formula	symmetry	system	theory	remark	surface formation energy [J/m^2]	observed
ordered In0.25Ga0.25Al0.5N	I-4, tetragonal	(100) facet, film 11.3 angstroms in thickness	PET-OMAD-S (machine-learned potential)	-	2.5	-
Hf2ZrCN2	Imm2, orthorhombic	(010) facet, film 9.1 angstroms in thickness	SevenNet-0 (machine-learned potential)	-	1.3	-
zinc-blende AlAs	F-43m	(110) surface, 10.1 Å film	PBE+D3	doubtful: it includes the strain energy of another functional's geometry	0.9	-
CuGaSSe	P3m1, trigonal	(11-20) facet, film 3.9 angstroms in thickness	DFT (PBE)	-	0.1	-
Ge2BiSbTe5	Cm, monoclinic	(010) facet, film 6.1 angstroms in thickness	DFT (PBEsol)	-	0.2	-
Ba3Ge2	P43212	(100) surface, 12.5 Å film	PET-MAD-S 1.6 (machine-learned potential)	-	0.6	-
RhCoPt2	C2/m, monoclinic	(010) facet, film 5.4 angstroms in thickness	MACE-MPA-0 (machine-learned potential)	-	2.1	-
Ga2CO	P3m1, trigonal	(11-20) facet, film 9.9 angstroms in thickness	PBEsol+D3(BJ)	doubtful: it includes the strain energy of another functional's geometry	1.6	-
Ta2WRu	P4/mmm	(110) surface, 11.2 Å film	MACE-MPA-0 (machine-learned potential)	-	2.7	-
In2B	Pnnm, orthorhombic	(001) facet, film 7.6 angstroms in thickness	PBE+D4	doubtful: it includes the strain energy of another functional's geometry	0.9	-
orthorhombic platinum silicide	Pnma, orthorhombic	(100) facet, film 14.0 angstroms in thickness	PET-OMat-S (machine-learned potential)	-	1.3	-
Cu	Fm-3m	(110) surface, 8.7 Å film	MEAM (force field)	-	1.4	Cu (Fm-3m): mean surface energy = 1.65 J/m²
ordered In0.25Al0.5Ga0.25As0.75Sb0.25	Cm, monoclinic	(010) facet, film 6.2 angstroms in thickness	DFT (LDA)	doubtful: it includes the strain energy of another functional's geometry	0.8	-
SrFCl	P63/mmc, hexagonal	(11-20) facet, film 8.2 angstroms in thickness	DFT (PBEsol)	-	0.5	-
β-silicon nitride	-	(0001) facet, film 5.9 angstroms in thickness	PET-OMat-S+D3(BJ) (machine-learned potential)	-	3.0	Si3N4 (phase not stated): mean surface energy = 1.8 J/m² (clean powder)
LiInAsCl	R3m, rhombohedral	(11-20) facet, film 4.2 angstroms in thickness	SCAN	doubtful: it includes the strain energy of another functional's geometry	0.4	-